Compound, System, Theory, Remark, Result
a free-standing (110) film of 8 cation layers cut from monoclinic (P21/c) ZrO2, with 1 H2O taken up on each face per 39 Å² cell, one-shot HSE06 on r2SCAN+rVV10 orbitals and geometries, not checked against measurements; sensitive to the arrangement of H; the k-mesh can miss a band edge, VBM depth below the mean vacuum level of the two faces 7.58 eV; EA (average of both surfaces) 2.14 eV; calculated VBM–CBM gap (counting any surface states) 5.44 eV
a free-standing (110) film of 7 cation layers cut from tetragonal (P42/nmc) HfO2, "indexed on a 3.6 × 3.6 × 5.2 Å cell, bare, held to its symmetry", HSE06 on r2SCAN+rVV10 geometries, not checked against measurements; keeps its phase only while its symmetry is held; the k-mesh can miss a band edge, VBM depth below the mean vacuum level of the two faces 8.25 eV; EA (average of both surfaces) 3.15 eV; calculated VBM–CBM gap (counting any surface states) 5.10 eV
a free-standing (011) film of 6 cation layers cut from polar orthorhombic (Pca21) Hf0.5Zr0.5O2, "polar axis c, Hf and Zr in alternate planes, with 1 × (F⁻ added on the positive face and O replaced by F on the negative face) per 37 Å² cell", r2SCAN+rVV10, the same calculation in HSE06 missed its lab check; the k-mesh can miss a band edge, IE from the bulk valence band edge (P⁺ face) 8.53 eV; ionization energy from the bulk VBM at the negative polar surface 6.64 eV